Crystal	Space group	System	Theory	Remark	Result
PdAu5In2	Pbam, #55	tin incorporated on the indium sublattice (SnIn), 1 in 8	SOGGA11	-	electronic density of states near the Fermi level (within about 0.4 eV) 0.357 states/eV per atom
MgPtPd4	Cmmm	neutral B interstitial, 36-atom cell	GGA-PBEsol	-	electronic density of states near the Fermi level (within about 0.4 eV) 0.828 states/eV per atom
ScPdAuAg	I-4m2, #119	neutral palladium vacancy (VPd), 32-atom cell	GAM	-	electronic density of states near the Fermi level (within about 0.4 eV) 0.490 states/eV per atom
Sc2PdAg	Fm-3m, #225	neutral silver vacancy (VAg), 32-atom cell	HISS	-	electronic density of states near the Fermi level (within about 0.4 eV) 0.550 states/eV per atom
ZrAu2Ga	Fm-3m, #225	-	r²SCAN+D3(BJ)+SOC	-	electronic density of states near the Fermi level (within about 0.4 eV) 0.322 states/eV per atom
Ca4La	R-3m, #166	neutral lanthanum vacancy (VLa), 35-atom cell	GGA-PBEsol	-	electronic density of states near the Fermi level (within about 0.4 eV) 1.317 states/eV per atom
SrCaAuSi3	Fmmm, #69	neutral calcium vacancy (VCa), 24-atom cell	r²SCAN+SOC	-	electronic density of states near the Fermi level (within about 0.4 eV) 0.275 states/eV per atom
PdAu6Cu	P4/mmm	neutral Cu interstitial, 32-atom cell	r²SCAN	-	electronic density of states near the Fermi level (within about 0.4 eV) 0.281 states/eV per atom
NbWV2O8	Cm, #8	nitrogen incorporated on the oxygen sublattice (N_O) (site 4 of 8), 1 in 24	HSE	-	electronic density of states near the Fermi level (within about 0.4 eV) 0.082 states/eV per atom; spin polarization around the Fermi energy 69.57 %; total magnetic moment per cell 14 μB; maximum local spin moment 1.880 μB
Fe2Co3Pd3	P-1, #2	-	r²SCAN	doubtful: it relaxed to a cell whose proportions differ from the given one's by over 8%	electronic density of states near the Fermi level (within about 0.4 eV) 0.741 states/eV per atom; spin polarization around the Fermi energy -64.36 %; maximum local spin moment 3.106 μB
Ta2Pt9Al	P4/mmm	-	BLYP	-	electronic density of states near the Fermi level (within about 0.4 eV) 0.670 states/eV per atom
Ti3AgCu4	Pmm2, #25	neutral titanium vacancy (VTi) (next to 8 Cu and 4 Ti), 32-atom cell	r²SCAN	-	electronic density of states near the Fermi level (within about 0.4 eV) 0.802 states/eV per atom